Q: What does DD-PBE0 on HSE06 geometries give for an In-on-Hf substitution (InHf) in polar orthorhombic hafnia (No. 29) (charge +1, spin 1, about C1 symmetry, nucleus: O with 3 Hf at 2.11 to 2.25 Å and 1 O at 2.34 Å, 4.43 Å from the atom with the most spin) (remark: a lower, rearranged state exists; the electron may be partly the host's own)?
A: The a_iso(¹⁷O) is -23.0 MHz, the A_dip(¹⁷O) (A∥ = A_iso + 2A_dip) is -33.0 MHz, the ¹⁷O quadrupole coupling constant is -5.79 MHz and the ∫(ρ↑ − ρ↓) dV over the atom's Voronoi cell is 0.413 electrons.